{"compound": "Ga3Al4As4Sb3", "space_group": "R3m", "method": "MACE-MPA-0 (machine-learned potential)", "arithmetic mean of the Voigt and Reuss shear moduli [GPa]": 28.25, "polycrystalline Young's modulus (Hill) [GPa]": 73.13, "elastic stiffness constant C11 [GPa]": 104.0, "elastic stiffness constant C12 [GPa]": 40.68, "elastic stiffness constant C13 [GPa]": 32.64, "elastic stiffness constant C33 [GPa]": 113.3}